According to DFT-PBEsol, O substituting for N (ON) in a sheet of boron nitride (substitution level 1/16) has a total magnetic moment per cell of 1 Bohr magnetons and a max. atomic spin moment m$_{s}$ of 0.073 Bohr magnetons.
At the DFT-r2SCAN level, the (010) surface of NiZnS$_{4}$ (P2$_{1}$/c) (5.7-Å-thick slab) shows a mean nearest-neighbor separation of 2.173 Å, a separation of the film's two opposite outermost atomic planes of 4.194 Å and a separation of the closest pair of atoms of 2.081 Å.
At the DFT (LDA) level, ZrTi2N3 (Immm) shows a N(E) within ~0.4 eV of E$_{F}$ of 0.421 states/eV per atom.
At the DFT-PBEsol level, the (11-20) surface of Li4Cu2AgAl (R-3m) (10.6 Å film) shows a mean nearest-neighbor separation of 2.515 Å, a separation of the film's two opposite outermost atomic planes of 9.464 Å and a separation of the closest pair of atoms of 2.361 Å.
At the DFT-PBEsol level, the (11$\bar{2}$0) surface of Li$_{2}$NbBiO$_{6}$ (R$\bar{3}$) (5.2-Å-thick slab) shows a surface energy of 0.89 J/m^2.
According to DFT-r2SCAN, Ge$_{3}$Si (Pmn2$_{1}$) has an atomic volume of 22.0 Å³ per atom.
At the PBE+D3(BJ) level, an isolated sheet of Mo$_{2}$S$_{3}$Se (C2/m) (2-layer-thick film) shows a cleavage energy E$_{cl}$ of 0.54 J/m^2.
According to DFT-r2SCAN, the (111) surface of isoferroplatinum (Pt$_{3}$Fe) (6.7-Å-thick slab) (remark: not the ground state) has a WF of 5.31 eV.